Computed values

## AlF/Mo(321) adsorption system
rev-vdW-DF2 results
zero-point energy change on adsorption: 0.04 eV
net Bader charge on the adsorbate: 0.30 e
work function change on adsorption (one adsorbate per 1.11 nm²): 0.53 eV
highest harmonic wavenumber of the adsorbate: 774 cm-1